Simulation summary

## MoF₃ (molybdenum trifluoride) [R3̄c]
Boltzmann equation in r²SCAN+U results
remark: without scattering by spins
κL,max/κL,min (r2SCAN+U, 300 K): 1.74
smallest principal value of the r2SCAN+U lattice thermal conductivity tensor at 300 K: 7.32 W/(m·K)
κl,avg (300 K, phonon BTE, r2SCAN+U): 9.14 W/(m·K)

## BaCuPO₄F [P2₁2₁2₁]
Boltzmann equation in r²SCAN+U results
remark: without scattering by spins
κL,max/κL,min (r2SCAN+U, 300 K): 1.32
smallest principal value of the r2SCAN+U lattice thermal conductivity tensor at 300 K: 1.51 W/(m·K)
κl,avg (300 K, phonon BTE, r2SCAN+U): 1.80 W/(m·K)

## V₂In₂O₇ [C2/m]
Boltzmann equation in r²SCAN+U results
remark: without scattering by spins
κL,max/κL,min (r2SCAN+U, 300 K): 1.08
smallest principal value of the r2SCAN+U lattice thermal conductivity tensor at 300 K: 4.35 W/(m·K)
κl,avg (300 K, phonon BTE, r2SCAN+U): 4.49 W/(m·K)

## Sr₂NiSe₃O₉ [P1̄]
Boltzmann equation in r²SCAN+U results
remark: without scattering by spins
κL,max/κL,min (r2SCAN+U, 300 K): 1.27
smallest principal value of the r2SCAN+U lattice thermal conductivity tensor at 300 K: 1.10 W/(m·K)
κl,avg (300 K, phonon BTE, r2SCAN+U): 1.23 W/(m·K)